DFT results

crystal, system, theory, remark, result
Ru at the coincidence interface of Rh(111) with Si-terminated 3C-SiC(111), "substituting on the most compressed Rh site, one solute atom per 0.75 nm², matched at 4:3 surface cells, rotated by 30°, SiC strained by 0.7% and 0.7%", r2SCAN meta-GGA, "not checked against measurements; an idealized interface, with no sites tried inside the SiC", energy change on moving the solute from a substitutional site in bulk Rh to the segregation site 0.02 eV
amorphous In-Ga oxide (In:Ga = 2:1), "O atom (neighbours In at 2.06 Å (which has 6 O), In at 2.18 Å (6 O), In at 2.24 Å (6 O), In at 2.48 Å (5 O); 2.58 Å from the defect) at an O vacancy holding one H (charge +1; as H on metal; the missing O was bonded to 2 In and 1 Ga; nearest metals Ga at 1.9 Å, In at 2.1 Å, In at 2.7 Å, In at 3.3 Å and In at 3.5 Å)", HSE06 ΔSCF on r²SCAN geometries, "not checked against measurements; a learned potential made the glass; without the cell's charged background, about 0.2 eV higher per unit of positive charge", O 1s BE shift vs. mean O BE of the defect-free film 0.17 eV
α-quartz SiO2(10-10) with 7.6 vicinal silanols per nm², "etch step (*O)3Si(OH) + HF(g) + HF(g) → (*O)2SiF(OH) + *OH + HF(g) (HF breaking the Si-O back bond, with a second HF as the proton's relay), A_cell = 1.31 nm²", HSE06-D3(BJ)//r²SCAN+rVV10, -, "theoretical electronic gap of the starting thin slab model, counting surface states 7.54 eV; HOMO level of the slab before the etch step (E_vac = 0) -9.41 eV; slab conduction band minimum (CBM) including surface states, relative to vacuum, before reaction -1.87 eV; theoretical gap between the highest occupied and lowest unoccupied levels of the thin slab, surface states included, after the step and loss of any gaseous product 7.52 eV; position of the slab's highest occupied electronic level after the step and loss of any gaseous product (vacuum level set to zero) -9.29 eV; E_LUMO of the reacted slab (E_vac = 0, any gas product removed) -1.78 eV"
cadmium-doped germanium (Fd-3m) with a substitutional dopant concentration of 6.8×10²⁰ cm⁻³ (1.56 at.%), "periodically repeated neutral dopants, lattice constants fixed at the undoped r2SCAN values, no SOC, L-point conduction band edge", TASK on r²SCAN geometries, not checked against measurements, energy shift on doping of the lowest component of the split conduction band minimum 0.050 eV; lowest-sublevel spectral weight of the split conduction band minimum (CBM) 73 %; doping-induced energy shift of the second level from the bottom of the split CB edge manifold 0.307 eV; unfolded spectral weight of the second-lowest component of the split conduction band minimum 14 %
the aqueous equilibrium [Pt(NO3)(H2O)3]⁺ + NO3⁻ ⇌ [Pt(NO3)2(H2O)2] + H2O, "ligand, in any protonation state: nitrate", PBE0-D3(BJ)/SMD//B3LYP-D4 with 12 explicit outer waters, the same calculation in ωB97M-V/SMD missed its lab check; the method's mean absolute error on like measurements is 3.3 log units, log stability constant (log₁₀ K) at 25 °C -2.1
monoclinic zirconia, "complex of Ge replacing Zr and Ge replacing Zr (Ge(Zr)–Ge(Zr)), charge +1, spin 1/2, about Ci symmetry, nucleus: Zr with 7 O at 2.04 to 2.29 Å, 4.81 Å from the atom with the most spin, mean of 2 alike", PBEsol on HSE06 geometries, -, e²qQ/h (⁹¹Zr) 32.5 MHz; spin density integrated over the atom's Voronoi cell 0.000 electrons
short-circuited TiN(111)/Hf0.5Zr0.5O2(001)/TiN(111) capacitor with a polar Pca2_1 film and Ti-terminated electrodes, "8 cation planes thick, ordered alloy, rock-salt TiN strained to fit the film, abrupt single-domain model, polarization counted from cubic fluorite, with V in place of all the outermost cations and 1/2 O added for each outermost cation at its top interface, polarized away from the top interface", LDA on r²SCAN+rVV10 geometries, not checked against measurements; some inner layers became distorted; sensitive to spin, internal electric field along the film normal (positive along the polarization) -8.4 MV/cm
V_N defect in the interface region of a-Al2O3 on a-Si3N4, "distance to interface 2 = 4.1 Å, in a-Si3N4, Si coordination number 2", r2SCAN meta-GGA, one site in one model; the same calculation in HSE06 missed its lab check, defect effective U parameter centered on charge state 0 0.32 eV
fluorinated (001) surface of monoclinic HfO2 with a bridging F coverage of 7.6 nm⁻², "surface Hf atom (bonded to 4 O and 2 F, and to O of the adsorbate; 1.1 Å below the adsorbate-free surface's top heavy atom; one of 2 alike) beside intact adsorbed Mo(CO)6, coverage = 0.95/nm2", HSE06 ΔSCF on r²SCAN+rVV10 geometries, "its lab check passed, but had no case like this; one of several forms of this termination; the surface is metastable, as it has a lower form; its calibration, in a metal, may not carry over; less sure for a transition metal in a compound", "Hf 4f7/2 binding energy (referenced to the vacuum level of the adsorbate-free surface, calibrated to one measured line) 22.75 eV"
"sphalerite-type Al0.67Sc0.33N with Ca and Si occupying 8.33% and 8.33% of the cation sublattice, respectively", "fully relaxed, single Al24Sc16Si4Ca4N48 SQS", HSE06 on r²SCAN+rVV10 geometries, not checked against measurements, "valence-band maximum relative to that of the wurtzite phase, aligned at the anions -0.13 eV; conduction band edge position relative to the wurtzite conduction band edge, aligned at the anions -0.33 eV"
one Sb interstitial in phosphorus-doped silica glass with one P per eight Si, "lowest-energy site per supercell, averaged over supercells", DD-PBE0 on r²SCAN geometries, not checked against measurements; the glass is a bond-switching model, charge-state transition level (3+/2+) referenced to the VBM 3.32 eV; charge-state transition level (2+/+) referenced to the VBM 4.40 eV; charge-state transition level (+/0) referenced to the VBM 5.67 eV; charge-state transition level (0/-) referenced to the VBM 7.02 eV
"Si(100)-(2×1), with one H on each dimer atom", "etch step (*Si)2(*SiH)Si(NH2) + HCl(g) → (*Si)2SiCl(NH2) + *SiH2 (HCl breaking the Si-Si dimer bond), 1.18 nm² cell", RPBE//r²SCAN+rVV10, not checked against measurements; a proton is already shared or passed in the adsorbed state, adsorption energy ΔE_ads of the unreacted species (more negative = more strongly bound) -0.04 eV
non-crystalline In-Zn oxide of metal composition In:Zn = 5:1, "O atom (bonded to 1 In and 3 Zn; 2.91 Å from the defect) at two interstitial H from a split H2 (charge 0; as one H on metal and a hydroxyl; the metals nearest to either H are In at 1.8 Å, Zn at 2.3 Å, In at 2.6 Å, In at 2.8 Å and In at 3.2 Å)", LAK on r²SCAN geometries, "such values missed their lab check; a learned potential made the glass; the sign means little, as η is near 1", NQCC C_Q for ¹⁷O 1.46 MHz
polar Pca2₁ phase of HfO2 with 6.25 cat.% Sr and 12.5 cat.% Nb, "zero pressure, single Hf26Nb4Sr2O64 SQS realization, uniform (no nucleation or domain walls) switching through the tetragonal phase", HSE06 on r²SCAN+rVV10 geometries, not checked against measurements; the tetragonal structure is distorted, "transition-state energy for polarization switching, relative to the initial polar state 42.9 meV per formula unit"
saturated AlN(10-10) with one Al–NH2 bond per topmost Al and one N–H bond per topmost N, "band of the less bonded N-H stretch of hydrogen-bonded NH2 bonded to Al (one mode per cell) at the reacting site after the step N-H* + HfCl4 → N-HfCl3* + HCl, 0.9 nm² per periodic cell", HSE06-D3(BJ), the product may have lower forms, ⟨d⟩ of the stretching bonds 1.008 Å
monolayer H-MoTe2 on a polar monolayer of α-In2Se3, "2×2 on √3×√3 cells, rotated by 30°, the polar layer strained to fit, the polar layer's dipole away from H-MoTe2, which lies on its sixfold side", optB86b-vdW, "not checked against measurements; rough, as the gap is nearly or fully closed", electrostatic potential difference (top vacuum minus bottom vacuum) -0.645 V